DFT results

formula; symmetry; theory; remark; ΔEf [eV atom⁻¹]
HfNi2Si2; I4/mmm; DFT-PBEsol; -; -0.83
W2MoN3; Cm; r²SCAN+D3(BJ); -; -0.31
MgCdZn2S4; Cm; BEEF-vdW; -; -0.98
ordered CaSi0.5Ge0.5O3; Fm-3m; MS0; -; -2.67
ordered Cs0.25K0.25Rb0.5MgAs; I4mm; DFT-HSE06; -; -0.76
MoTaNb2; Cmm2; DFT-HSE06; doubtful: it includes the strain energy of another functional's geometry; -0.05
ordered In0.5Al0.5As0.25Sb0.75; R3m; DFT-r2SCAN; -; -0.29
ordered BaSn0.5Ge0.5; Amm2; optB88-vdW; -; -0.70